Simulation summary

| Compound | Case | Functional | Result |
|---|---|---|---|
| exit-channel complex of the gas-phase WOF4 + AlI3 → WOF3I + AlFI2 ligand exchange | multiplicity: singlet | ωB97X-V | length of the W–F bond that is cleaved in the reaction 2.24 angstrom; W–F Mayer BO (bond cleaved in the reaction) 0.27; length of the Al–I bond that is cleaved in the reaction 5.10 angstrom; Al–I Mayer BO (bond cleaved in the reaction) 0.00; tungsten–iodine distance for the bond that the reaction forms 2.59 angstrom; Mayer bond order of the W–I bond formed in the reaction 1.26 |
| the transition state of the gas-phase ligand exchange WHF5 + AlH3 → WH2F4 + AlH2F | singlet path, step 2 of 2 | ωB97X-D3(BJ) | length of the W–F bond that is cleaved in the reaction 2.15 angstrom; W–F Mayer BO (bond cleaved in the reaction) 0.37; length of the Al–H bond that is cleaved in the reaction 2.01 angstrom; Al–H Mayer BO (bond cleaved in the reaction) 0.16; tungsten–hydrogen distance for the bond that the reaction forms 1.74 angstrom; Mayer bond order of the W–H bond formed in the reaction 0.74 |
| the transition state of the gas-phase ligand exchange WH3F3 + SiH4 → WH4F2 + SiH3F | singlet path | ωB97X-D3(BJ) | bond-breaking W···F distance 2.14 angstrom; Mayer bond order (MBO) of the W–F bond being broken 0.33; bond-breaking Si···H distance 1.72 angstrom; Mayer bond order (MBO) of the Si–H bond being broken 0.49; r(W–H) for the bond being formed 1.89 angstrom; MBO of the forming W–H bond 0.37 |
| metathesis reaction WF6 + Ga(CH3)3 → W(CH3)F5 + Ga(CH3)2F in the gas phase | - | ωB97X-D3(BJ) | internuclear separation of the reacting W–F bond in the first reactant 1.84 angstrom; W–F Mayer bond order in the first reactant (reacting bond) 1.09; W partial charge in the first reactant (Hirshfeld scheme) 0.99 e; R_Ga–C (reacting bond in reactant 2) 1.97 angstrom; Mayer bond order (MBO) of the reactive Ga–C bond in the second reactant 1.03; q_Hirshfeld(Ga) in reactant 2 0.52 e |